orthorhombic TeO₃ in Pnma, T = 600 K
functional: DFT (r2SCAN)
frequency below which heat is carried (50%): 107 cm-1
frequency below which heat is carried (90%): 177 cm-1